First-principles data

CuIn$_2$Se$_4$ (space group Fd-3m) / r2SCAN+rVV10 / heat of formation: -0.50 eV atom⁻¹
Fe$_3$Co$_4$Ge$_2$ (space group P-3m1), j: 0.3, double counting: fixed, bands: r2scan, kelvin: 600 / r2SCAN+DMFT at 600 K with J = 0.3 eV and a fixed double counting, paramagnetic, with an assumed rate for phonons / DMFT-calculated dc resistivity in the PM phase at 600 K: 88 μΩ-cm
Fe$_8$Co (space group I4/mmm) / r2SCAN / max. atomic moment: 2.87 Bohr magnetons / magnetic polarization J: 2.56 T / absolute spin polarisation at the Fermi level: 66 % / ferromagnetic stabilization energy relative to the lowest competing magnetic order: 215 meV per magnetic atom
MnCo$_3$B$_4$ (space group Pm) / r2SCAN+DMFT at 600 K with a fixed double counting / relative change in ρ at one-tenth of the assumed scattering rate: 50 %
Zn$_2$GeTe$_4$ (space group I-4) / r2SCAN / high-frequency dielectric constant ε$_∞$ (r2SCAN): 10.47
Ag$_2$GaAlS$_4$ (space group I-4), temperature: 300 / Boltzmann equation in the hybrid HSE06 / direction-averaged lattice thermal conductivity κ$_{lat}$ at 300 K from the HSE06 phonon BTE: 1.30 W m⁻¹ K⁻¹ / phonon thermal conductivity κ$_{ph}$ in the direction where it is lowest, from the Boltzmann equation with HSE06 at 300 K: 1.13 W m⁻¹ K⁻¹ / max-to-min anisotropy ratio of the phonon thermal conductivity at 300 K from HSE06 BTE calculations: 1.22 / mean relative phonon linewidth at 300 K (BTE, HSE06): 3.60 % / coherence fraction κ$_C$/κ$_L$ at 300 K (HSE06, BTE): 9.00 %
Ca$_{14}$CuCdO$_{16}$ (space group Pmmm) / r2SCAN+U / ρ$_{calc}$: 3.82 g/cm³ / energy above the lowest-energy combination of other phases: 29 meV/atom
ZrCuSn (space group Pnma) / r2SCAN / shear modulus G: 57 GPa / modulus of elasticity in tension: 149 GPa